Computed values

Q: What does LAK on r2SCAN geometries give for a Ga atom (bonded to 5 O; 3.59 Å from the defect) at an O vacancy (charge 0; the missing O was bonded to 2 In and 2 Ga; nearest metals Ga at 1.3 Å, In at 1.9 Å, In at 2.2 Å, Ga at 2.6 Å and Ga at 3.6 Å) in a-InGaO (In:Ga = 1:1) (remark: such values missed their lab check; a learned potential made the glass)?
A: The ⁷¹Ga quadrupolar coupling constant C_Q is -20.5 MHz.

Task: estimate the PBEsol on HSE06 geometries result for an Y–C defect pair (Y_{Al}–C_{O}) in α-Al2O3 (charge +3, spin 1/2, about C1 symmetry, nucleus: O with 1 C at 1.40 Å and 3 Al at 1.94 to 2.11 Å, 1.4 Å from the atom with the most spin).
Answer: a_iso(¹⁷O) -4.50 MHz, ¹⁷O dipolar hyperfine coupling T (A∥ = a_iso + 2T) -15.6 MHz, ¹⁷O nuclear quadrupole coupling e²Qq/h -7.05 MHz and site spin magnetisation (Voronoi-cell integration) 0.088 electrons

Task: estimate the r2SCAN+rVV10 result for glassy WO3 (over 3 cells of 108 atoms) (remark: a learned potential made the glass; its cells are open ones, with large voids).
Answer: density 4.88 g/cm³

Task: estimate the LDA on r2SCAN+rVV10 geometries result for a substrate-free ZrO2 film 5 cation layers thick, cut parallel to the (111) plane of the cubic Fm-3m crystal (with 1 HF taken up on each face per 45 Å² cell) (remark: not checked against measurements; the film left that phase as it relaxed, and what it became depends on the search).
Answer: surface excess energy per unit area relative to the parent crystal and gaseous HF at 0 K, averaged over both sides 0.363 J m-2 and E_form from bulk monoclinic P21/c and free molecular HF at 0 K 196.3 meV per cation

Q: What does HSE06 on r2SCAN geometries give for a Zn atom (with a share of the trapped electrons; neighbours O at 1.97, 1.99 and 2.21 Å; nearest metal Ga at 2.34 Å; 2.04 Å from the defect) at an O vacancy (charge 0; the missing O was bonded to 1 In, 1 Ga and 2 Zn; nearest metals Ga at 1.7 Å, Zn at 2.0 Å, In at 2.4 Å, Zn at 2.5 Å and Ga at 3.2 Å) in amorphous In-Ga-Zn oxide (In:Ga:Zn = 3:2:1) (remark: such values missed their lab check; a learned potential made the glass)?
A: The C_Q (e²qQ/h) of ⁶⁷Zn is 28.3 MHz and the quadrupolar asymmetry parameter η_Q is 0.58.

Task: estimate the r2SCAN ΔSCF result for an O atom (neighbours Zn at 1.95 Å (which has 4 O), Zn at 1.97 Å (4 O), Zn at 2.14 Å (4 O), In at 2.19 Å (5 O); 2.58 Å from the defect) at interstitial H (charge -1; as H on metal; nearest metals Zn at 1.7 Å, Zn at 1.8 Å, Zn at 2.4 Å, Zn at 3.0 Å and Zn at 3.3 Å) in a-InZnO (In:Zn = 1:3) (remark: not checked against measurements; a learned potential made the glass; it may ionize in a larger cell; usually not the lowest form at this charge; without the cell's charged background, about 0.2 eV higher per unit of positive charge).
Answer: ΔBE(O 1s) relative to the O mean in the defect-free film -0.66 eV

Task: estimate the hybrid DFT (HSE06) result for F on O's site in ZrSiO4 in I41/amd (charge 0, spin 1/2, about Cs symmetry, nucleus: F with 1 Si at 1.65 Å and 1 Zr at 2.28 Å, part of the defect, 2.83 Å from the atom with the most spin) (remark: this charge is never the stable one; in a test radical the isotropic part was over 25% off the all-electron value).
Answer: smallest-magnitude ¹⁹F HFC tensor principal component 512 MHz, principal value of A(¹⁹F) with the second-largest magnitude 514 MHz, largest-magnitude principal value of the ¹⁹F hyperfine tensor 596 MHz and core-polarisation correction to a_iso(¹⁹F) -6.71 MHz

Q: What does r2SCAN+rVV10 on rescaled r2SCAN geometries give for Ar at a vacancy trap on the Mo sublattice of MoN in Pnma (Ar next to 6 N and 8 Mo, including the vacancy's formation, Ar taken from Ar gas, removed Mo referred to the pure element) (remark: not checked against measurements; the defect's cell may have distorted, which slightly raises its energy)?
A: The solution energy without ZPE correction is 8.25 eV and the zero-point-corrected dissolution energy (zero-point term from r²SCAN) is 8.30 eV.

Task: estimate the HISS result for a Ge monovacancy in the vicinity of the Si0.5Ge0.5(001)/SiO2 interface with Si0.5Ge0.5 epitaxially strained to Si (4.9 Å into the Si0.5Ge0.5 from interface 2, at a site bonded to 2 Ge + 2 Si) (remark: one site in one model; not converged with the cell's size; the same calculation in HSE06 missed its lab check).
Answer: effective U for charge state 0 0.32 eV

Q: What does r2SCAN with half a core hole give for an O atom (neighbours Ga at 1.88 Å (which has 4 O), Ga at 1.93 Å (4 O), In at 2.12 Å (6 O); 2.1 Å from the defect) at an O vacancy (charge +2; the missing O was bonded to 3 In and 1 Ga; nearest metals Ga at 2.3 Å, In at 2.3 Å, In at 2.4 Å, In at 2.7 Å and Ga at 2.9 Å) in a-InGaO (In:Ga = 1:2) (1 eV broadening, energy scale calibrated to ZnO's measured peak) (remark: such values missed their lab check; a learned potential made the glass)?
A: The rising-edge energy at 0.25 Mb in the O K-edge absorption spectrum is 532.39 eV, the O K-edge absorption centroid position in the 528–548 eV window is 538.88 eV, the O K-edge XAS peak position (1st of 2 peaks) is 534.8 eV and the O K-edge absorption peak energy (2nd of 2 peaks) is 538.8 eV.

Task: estimate the PBE0-D3(BJ) on r2SCAN+rVV10 geometries result for the reaction Sn-O + HBr → Sn-Br + H-O of one molecule with one Sn-O bond in amorphous SnO2 (at one 2.23 Å bond picked for a low transition state, with the attacked Sn bonded to 6 O, and the leaving O to 3 Sn at angles of 99° and 147° to the bond) (remark: a learned potential made the glass).
Answer: calculated gamma-point energy gap of the simulation cell before exposure to the molecule 3.02 eV

Q: What does LDA on r2SCAN+rVV10 geometries give for a shorted capacitor of wurtzite Al0.67Sc0.33N (0001) on Ti-ended TiN(111) and under W(110) (8 cation planes thick, ordered alloy with zigzag chains of the rarer cation, rock-salt TiN and bcc W strained to fit the film, abrupt single-domain model, polarized away from the top interface) (remark: the same calculation in HSE06 missed its lab check; the bottom electrode is strained by up to 5.6%)?
A: The electron injection barrier at the electrode from which the polarization points away is 0.78 eV, the Φ_n (P pointing toward the interface) is 1.46 eV, the p-type Schottky barrier with polarisation pointing away from the interface is 2.08 eV and the hole barrier Φ_h at the interface with positive bound polarization charge is 1.40 eV.

Task: estimate the ωB97M-V//ωB97X-D3(BJ) result for the gas-phase protolysis SiH(N(CH3)2)3 + PH3 → CH3N(CH3)Si(N(CH3)2)(PH2)N(CH3)CH3 + H2 (remark: this method missed its lab check on activation energies).
Answer: 298 K activation enthalpy for the singlet channel measured from the separated-reactant asymptote 249.2 kJ/mol

Task: estimate the DD-r2SCAN result for a Sc–F defect pair (Sc_{Hf}–F_{O}) in ordered Hf0.5Zr0.5O2 in Pc (an ordered alloy, in its lowest form at each charge) (remark: the supercell may bias an open shell's anisotropy; not checked against measurements).
Answer: lowest principal value of the elastic dipole tensor for q = -1, E_F = E_VBM (positive = expansive) 0.0 eV, middle principal elastic dipole moment at charge -1, Fermi level at VBM (sign convention: positive expands the crystal) 7.0 eV and largest elastic dipole eigenvalue at charge -1, Fermi energy at the valence-band maximum (positive if the lattice expands) 7.6 eV

Q: What does r2SCAN+rVV10 on r2SCAN geometries give for an Ni atom inserted into amorphous MgAl2O4 (mean over cells' lowest sites) (remark: not checked against measurements; a learned potential made the glass; charge or spin leaves the guest in some cells; inside a band)?
A: The (2+/3+) CTL above the VBM is -0.51 eV.

Q: What does rev-vdW-DF2 give for the reaction cyclo[CH2CH2CH2CHCHCH]* → chd* + H* on Si-terminated hexagonal MoSi2(10-11) (chd: 1,3-cyclohexadiene)?
A: The r(C···H) of the scissile bond in the transition structure is 1.50 angstrom, the magnitude of the imaginary vibrational wavenumber at the saddle point, slab kept rigid is 1112 cm^-1, the net charge on the adsorbate at the saddle point (Bader partitioning) is -0.94 e and the zero-point energy correction to the forward activation energy is -0.20 eV.

Q: What does HSE06-D3(BJ)//r2SCAN+rVV10 with a CCSD(T) cluster correction give for the reaction B(C2H5)2* → BH(C2H5)* + C2H4(g) (β-hydride elimination; the group's β H atom goes to the B atom that bore the alkyl) at the two atoms of one dimer (Si-B(C2H5)2 and Si-H) on otherwise passivated Si(001)-(2×1):H surface (2.36 nm² cell) (remark: not checked against measurements)?
A: The reaction energy ΔE with the products at infinite separation is 1.59 eV.

Task: estimate the r2SCAN + T-matrix and Boltzmann transport result for O on Sb's site in AlSb in F-43m (charge +1, O relaxed off the site, no free-carrier scattering, 1e20 defects/cm³) (remark: this method missed its lab check on dopants that give free carriers; the defect's scattering is probably a little low).
Answer: average defect scattering rate of 0.5 THz phonons from the force-constant difference alone 0.39 ns⁻¹, average defect scattering rate of 1 THz phonons from the force-constant difference alone 14 ns⁻¹, average defect scattering rate of 1.5 THz phonons from the force-constant difference alone 130 ns⁻¹, average defect scattering rate of 2 THz phonons from the force-constant difference alone 94 ns⁻¹ and average defect scattering rate of 3 THz phonons from the force-constant difference alone 120 ns⁻¹

Q: What does HISS give for O interstitial near SiO2 on polar-face 4H-SiC (0.7 Å into the amorphous SiO2 from interface 1, the Si face, (0001), of 4H-SiC against SiO2, bonded to 1 C + 1 Si at charge +2, bonded to 1 Si at charge -2) (remark: one site in one model; the same calculation in HSE06 missed its lab check)?
A: The Fermi level above the 4H-SiC VBM at which charge states +2 and 0 have equal formation energy is 0.85 eV.

Task: estimate the DD-RSH-CAM result for Zn at an interstitial site (Zn_{i}) in 2H-MoS2 in P6_3/mmc (remark: a lower state may be missing; this method missed its lab check).
Answer: (0/+) CTL below the CBM 0.50 eV

Q: What does binary-encounter-Bethe (BEB) theory on G0W0 levels//ωB97X-D3(BJ) give for gaseous GaCl2(OtBu) (name: (tert-butoxo)dichlorogallium) (remark: this method missed its lab check)?
A: The maximum total electron-impact ionization cross section is 22.0 Å².

Task: estimate the ωB97M-V//ωB97X-D3(BJ) result for the initial complex formed between W(NH2)Cl4 and NH3 in the gas phase before protolytic cleavage to W(NH2)2Cl3 and HCl (doublet) (remark: not checked against measurements; strong spin-orbit coupling is left out).
Answer: H − H(separated reactants) at 298 K -105.0 kJ/mol

Q: What does DFT (r2SCAN) give for an O atom (bonded to 1 Ga and 2 Zn; 3.33 Å from the defect) at interstitial H (charge +1; as a hydroxyl; nearest metals Zn at 2.4 Å, Zn at 2.6 Å, Zn at 2.8 Å, Ga at 2.9 Å and In at 3.0 Å) in amorphous In-Ga-Zn oxide (In:Ga:Zn = 1:1:2) (remark: not checked against measurements; a learned potential made the glass; includes a lasting rearrangement of the glass; without the cell's charged background, about 0.2 eV higher per unit of positive charge; with the core hole its sign may differ)?
A: The initial-state O 1s core-level shift (CLS) from the mean O binding energy in the defect-free film is -0.35 eV and the initial-state oxygen 1s core-electron binding energy minus that of the same atom without the defect is -0.05 eV.

Q: What does DFT (r2SCAN) give for a Ga atom (bonded to 5 O at 1.86 to 2.06 Å) in a-InGaO (In:Ga = 2:1) (defect-free, quenched sample 5) (remark: such values missed their lab check; a learned potential made the glass)?
A: The ⁷¹Ga quadrupolar coupling constant C_Q is 12.9 MHz and the quadrupolar asymmetry parameter η_Q is 0.74.

Q: What does rev-vdW-DF2 give for the band of the antisymmetric Si-C stretch of CH3 bonded to Si (mixed with the rock of CH3 bonded to Si; skeletal bend at Si bonded to two C and two N; the higher in wavenumber of 2 such; one mode per cell) at the reacting site after the step N-H* + SiMe3(NMe2) → N-SiMe2(NMe2)* + CH4 on β-phase Si3N4 (0001) surface with areal densities of 6.0 NH2/nm² and 6.0 NH/nm² (1.5 nm² cell) (remark: the product may have lower forms)?
A: The mean bond distance of the stretching bonds is 1.882 angstrom.

Task: estimate the DFT (r2SCAN) result for hcp Ti, (11-21)[1-100] symmetric tilt GB (pulled along its normal at 0 K with the lateral lattice held, 36-site bicrystal 5.1 Å across at its narrowest with boundaries 13 Å apart, 450 eV cutoff, strain counted from the clean bicrystal's length, tension positive) (remark: a lower structure of the boundary may exist; the cell's two boundaries interact).
Answer: σ_n at ε = 30% 17.9 GPa and σ_n at ε = 33% 18.4 GPa

Task: estimate the r2SCAN+rVV10 result for the reaction P-O + CH3OH → P-OCH3 + H-O of one molecule with one P-O bond in phosphosilicate glass with one P to eight Si (modelled as Si32P4O74) (at one 1.56 Å bond picked as typical, with the attacked P bonded to 4 O, and the leaving O to 1 P and 1 Si at an angle of 144° to the bond) (remark: the glass is a bond-switching model; the highest of 2 saddles; the H passes by way of another atom; a higher saddle may lie on the way).
Answer: change in zero-point energy from the isolated gas molecule and empty glass to the transition state -0.03 eV

Q: What does HSE06 ΔSCF on r2SCAN geometries give for a Zn atom (neighbours O at 1.84, 1.85 and 1.98 Å; nearest metal In at 3.07 Å; 3.83 Å from the defect) at an O vacancy (charge +2; the missing O was bonded to 1 In and 2 Ga; nearest metals Ga at 2.1 Å, In at 2.1 Å, Ga at 2.6 Å, Ga at 3.0 Å and In at 3.5 Å) in amorphous mixed oxide of indium, gallium and zinc in the atomic proportions 1:4:1 (remark: not checked against measurements; a learned potential made the glass; without the cell's charged background, about 0.2 eV higher per unit of positive charge)?
A: The ΔBE(Zn 2p) relative to the Zn mean in the defect-free film is 0.74 eV.

Task: estimate the DFT (r2SCAN) result for an Ni atom inserted into amorphous As2Se3 (charge +2, mean over cells' lowest sites) (remark: a learned potential made the glass; the guest binds to a flaw of the glass in some cells).
Answer: Bader charge on the Ni atom 0.53 e and total magnetization 1 Bohr magnetons

Task: estimate the binary-encounter-Bethe (BEB) theory on Hartree-Fock orbitals with an ωB97M-V threshold result for gaseous GaO (name: gallium monoxide) (remark: not checked against measurements).
Answer: total electron impact ionisation cross-section at 100 eV 4.67 Å² and total electron impact ionisation cross-section at 200 eV 3.95 Å²

Task: estimate the ωB97M-V//ωB97X-D3(BJ) result for the gas-phase ligand exchange TaH3Cp2 + Al(CH3)3 → TaH2(CH3)Cp2 + AlH(CH3)2 (remark: not checked against measurements).
Answer: 298 K activation enthalpy for the singlet channel measured from the separated-reactant asymptote 112.2 kJ/mol

Q: What does DFT (r2SCAN) give for an O atom (bonded to 3 In and 1 Ga; 3.06 Å from the defect) at an O vacancy (charge 0; the missing O was bonded to 3 In; nearest metals In at 1.7 Å, In at 1.9 Å, In at 2.0 Å, In at 3.6 Å and Zn at 3.7 Å) in amorphous mixed oxide of indium, gallium and zinc in the atomic proportions 3:1:1 (remark: such values missed their lab check; a learned potential made the glass)?
A: The C_Q (e²qQ/h) of ¹⁷O is -2.06 MHz and the quadrupolar asymmetry parameter η_Q is 0.85.